Computed values

When Gd7O12 [R-3] is calculated with r²SCAN, the calculated insulating-spin bandgap is 4.99 eV.

When InAlW2O8 [P-3m1] is calculated with r2SCAN+U, the heat of formation is -2.3 eV/atom.